Computed values

[HSE] Au substitutional at the W site of freestanding single-layer 2H-WSe2 (remark: such sites, shapes and spins missed their lab check): shortest Au–Se bond length, charge state +1 = 2.48 Å, atomic charge of Au by Bader partitioning, total charge +1 = 0.01 e, total magnetic moment (spin only) in charge state 0 = 3 μ_B, shortest Au–Se bond length, charge state 0 = 2.46 Å, atomic charge of Au by Bader partitioning, total charge 0 = 0.04 e, shortest Au–Se bond length, charge state -1 = 2.46 Å